Computed values

When Pb1 Se3 Sn1 Zn1 (space group No. 107) (under 1 GPa pressure) is calculated with PET-MAD-S 1.6 (machine-learned potential), the atomic volume is 25.6 Å3/atom.